First-principles data

We ran r2SCAN+rVV10 on a 2D sheet of Ge₂SeTe (Pmc2₁) (1-layer slab) and found that its ΔH_f is 0.03 eV/atom.

When a Cr-for-Re substitution in hexagonal rhenium diboride (P6₃/mmc) (1/8 substitution) is calculated with DFT-PBEsol, the mean density of states in a window of roughly ±0.4 eV centred on E_F is 0.258 states/eV per atom.

We ran DFT-PBEsol on a neutral Zr vacancy (site 3 of 3) in Zr₂TiN₃ (P2/m) (simulation box of 24 atoms) and found that its mean density of states in a window of roughly ±0.4 eV centred on E_F is 0.336 states/eV per atom.

When ZrGe2Si3N8 (Pm) is calculated with SCAN (remark: doubtful: it includes the strain energy of another functional's geometry), the ΔH_f is -0.88 eV/atom.

We ran DFT-PBE on a neutral Au vacancy (next to 2 As and 1 P) in Sr₄Au₄AsPBi₂ (Imm2) (24-site supercell, all Δμ = 0 relative to the elemental phases) (remark: doubtful) and found that its defect formation enthalpy ΔH_f is 0.65 eV.

We ran HSEsol on the (110) surface of lanthanum orthotantalate (C2/m) (7.7 Å thick film) and found that its computed energy gap is 5.71 eV.

We ran PBE+D3(BJ) on a 2D sheet of tetragonal ferrous telluride (P4/nmm) (4-layer) and found that its average nearest-neighbor distance is 2.557 Å, its geometric thickness (center to center of the outermost atoms) is 22.55 Å and its mean layer spacing is 6.291 Å.

We ran DFT-r2SCAN on the (11-20) surface of PbGe3 (P3m1) (10.5 Å film) and found that its mean density of states in a window of roughly ±0.2 eV centred on E_F is 0.287 states/eV per atom.